Simulation summary

[hybrid DFT (HSE06)] Sn3PtS6Te2 [Cm], neutral tellurium vacancy (V_Te) (next to 1 Pt and 2 Sn), 24-atom cell, from the pure elements: defect formation energy = 0.8 eV
[r2SCANh] K3ScCl6 [R-3], yttrium atom occupying a scandium lattice site (Y_Sc), 1 in 4: calculated widest gap near the Fermi level = 5.539 eV, calculated gap between filled and empty levels = 5.539 eV
[hybrid DFT (HSE06)] LaScPt2Zn(100) surface [I-4m2], 8.1 Å film: density of states within about 0.2 eV of the Fermi level = 0.521 states/eV per atom
[DFT (PBEsol)] TiSi2C3 [Cm], neutral C interstitial, 48-atom cell, from the pure elements: defect formation energy = 1.4 eV
[r2SCAN+D3(BJ)] alpha-cristobalite GeO2 [P41212], (001) surface, 5.4 Å film (remark: doubtful: it includes the strain energy of another functional's geometry): surface energy = 1.8 J/m²
[DFT (r2SCAN)] NbNi4(001) surface [Imma], 6.1 Å film: density of states within about 0.2 eV of the Fermi level = 1.106 states/eV per atom
[DFT (r2SCAN)] Ti2Cr2C3N [R-3m], neutral Ti vacancy, 32-atom cell, from the pure elements (remark: doubtful: the cells may be in different spin or electronic states, so their differences needn't come from the stated change): defect formation energy = 2.9 eV
[optB88-vdW] Ti4In3, (0001) film, about 12 Å thick ({0001} on the underlying hexagonal axes), with Ga for the outermost In: work function = 3.9 eV
[DFT (r2SCAN)] HgZn2S2Se(11-20) surface [R3m], 7.9 Å film: ionization potential = 5.9 eV
[hybrid DFT (HSE06)] Zr5TiIr2 [P-4m2] (remark: doubtful: it includes the strain energy of another functional's geometry): energy of formation = -0.5 eV per atom
[DFT (PBEsol)] Ag4Al3 [R3m], neutral silver vacancy (V_Ag) (site 4 of 4), 28-atom cell: density of states within about 0.4 eV of the Fermi level = 0.293 states/eV per atom
[PET-MAD-S 1.6 (machine-learned potential)] TaRu2In(110) surface [P4/mmm], 9.0 Å film: surface energy = 2.3 J/m²